compound  space group  system  method  remark  result
gas-phase dissociation BBr3(NHMe2) → BBr3 + HNMe2  -  -  PBE0-D3(BJ)//ωB97X-D3(BJ)  not checked against measurements  D_0 1.47 eV
reaction Ni(CH2CHCH2)(Cp)* → Ni(CH2CCH2)(Cp)* + H* on Si-terminated NiSi2(111) precovered with 7.8 Cl per nm²  -  in-plane cell area 1.15 nm²  harmonic transition-state theory on r²SCAN+rVV10//rev-vdW-DF2  the same calculation in rev-vdW-DF2 missed its lab check on clean surfaces' barriers; the surface itself rearranges; the layer rearranges into a higher form than its reference, and a lower one may exist; may be too fast, as any rise to the separated fragments isn't counted  log10(k_f/s⁻¹) at 200 °C -18.8; log10(k_f/s⁻¹) at 300 °C -13.5; log10(k_f/s⁻¹) at 400 °C -9.7; log10 of the reactive sticking coefficient at 300 °C, neglecting site blocking by the layer -24.5
monoclinic hafnium dioxide  P21/c, monoclinic  titanium-on-hafnium substitution neighboring nitrogen in an interstitial position (Ti_Hf–N_i), total spin moment of 0 μB in the +3 charge state and 1 μB in the +2 charge state, with a metastable structure in the +2 charge state  r²SCAN  it has rearranged away from the named sites; the host also self-traps holes; such barriers missed their lab check, and real ones can be far lower  classical barrier to hole trapping by the defect in charge state +2, from configuration-coordinate curves 0.94 eV; Marcus barrier for valence-band hole capture by the +2 charge state 0.87 eV
α-AlF3(01-12) at its sixfold site  -  reaction Al* + 3 F* + 3 NH3(g) → Al vacancy + Al(NH2)3(g) + 3 HF(g) at a top Al atom (originally bonded to 6 F), 1.92 nm² cell  HSE06-D3(BJ)//r²SCAN+rVV10  r2SCAN+rVV10 missed its lab check on which materials etch  overall reaction energy per removed atom 8.16 eV
Ir(CH2CHCHCH)(ads) → Ir(ads) + CH2CHCHCH(ads) on Ir(100)  -  -  r²SCAN+rVV10//rev-vdW-DF2  this method puts whole depositions too far uphill  Δ_rE for separately adsorbed species -0.21 eV
cation-codoped polar orthorhombic Hf0.5Zr0.5O2 containing Mg (6.25% of cation sites) and Ta (12.5% of cation sites)  -  no applied stress, random alloy modelled by one Hf13Zr13Ta4Mg2O64 SQS, single-domain, axis convention: 1 the longest axis, 3 parallel to P on the fluorite-referenced branch  r²SCAN  not checked against measurements  e33 piezoelectric coefficient -1.50 C/m²; e31 piezoelectric coefficient -2.51 C/m²; e32 piezoelectric coefficient -1.75 C/m²; e15 piezoelectric coefficient -0.36 C/m²; e24 piezoelectric coefficient 0.64 C/m²
C_Si near the 4H-SiC(11-20)/SiO2 interface  -  a-SiO2 side, 2.1 Å from interface 2, site with 4 O nearest neighbors  HSE06  one site in one model; its rebonding leaves an atom further out short of a bond; involves a charge that breaks a bond of the interface's own; its depth differs with its charge  total spin magnetization in charge state -2 0.00 μB; nearest-neighbour distance of the C atom (C–O), q = -2 1.207 Å; intrinsic atomic orbital (IAO) partial charge of C in charge state -2 0.77 e
(-111) surface of HfF4  -  reaction Hf* + 4 F* + 4 SiH4(g) → Hf vacancy + HfH4(g) + 4 SiH3F(g) at a top Hf atom (originally bonded to 6 F), surface area of 1.78 nm² per cell  rev-vdW-DF2//r²SCAN+rVV10  r2SCAN+rVV10 missed its lab check on which materials etch  overall reaction energy per removed atom 7.36 eV